Simulation summary

Ag2GeSeTe2 (Cmc2_1, no. 36) | HISS+SOC | calculated min. direct gap: 0.775 eV
Cd2S3Se2Zn3 (R3m, no. 160) | Stillinger-Weber (force field) | B0: 74 GPa
CdHgSeTe3Zn2 (Cm, no. 8) | r2SCAN meta-GGA | hole effective mass (harmonic mean over directions): 0.160 m0 | highest zone-center phonon frequency of the computed cell: 181.9 1/cm | mixing energy relative to CdHg3SeTe3 and CdZn3SeTe3 in the R3m structure: 3.765 meV atom⁻¹
Ba3SSe2 (P-3m1) | GGA-PBEsol (remark: without LO-TO splitting) | highest-frequency Γ mode without LO–TO splitting: 204 1/cm
AgAsCu2S4 (Pmn2_1, no. 31) | HSE06 hybrid DFT | density ρ: 4.584 g/cm³ | ⟨dNN⟩: 2.268 Å | unit-cell edge length a: 7.799 Å | unit cell dimension b: 6.463 Å | lattice parameter c: 6.297 Å | average distance from As to its 4 nearest neighbors: 2.201 Å
KNa2O4V (I-42m, no. 121), at 2.5 GPa | GGA-PBEsol | lowest zone-center optical phonon frequency (negative if imaginary): 142.9 1/cm | average high-frequency dielectric constant: 2.935 | static refractive index n(0) averaged over directions: 1.713 | ne − no: 0.007
NbMoPt6Zn4 (I4/mmm) | HSEsol | volume per atom: 14 Å^3/atom
HfSi3C4 (R3m) | LAK (remark: doubtful: it includes the strain energy of another functional's geometry) | E_form: -0.2 eV atom⁻¹